DFT results

crystal  space group  system  method  result
Sr2OTe  Cmcm  -  r²SCAN  E$_{f}$ -2.42 eV/atom
ZnNi$_{3}$As$_{2}$  No. 191  (21$\bar{3}$2) facet, spin polarisation off  r²SCAN  work function 4.71 eV